{"formula": "oxygen interstitial (O_i) in low-density amorphous InGaZnO4, density 5.53 g/cc", "case": "at a site where it rests at charge 0 as a peroxide ion, with O bonded to Zn at 1.89 Å, In at 2.10 Å, and O bonded to Ga at 1.88 Å, Zn at 2.13 Å", "xc": "HISS", "remark": "a learned potential made the glass; not checked against measurements, and a related check on crystals missed; a single hole may be bound too weakly; one site in one model; includes a lasting rearrangement of the glass", "effective correlation energy U [eV]": -0.83}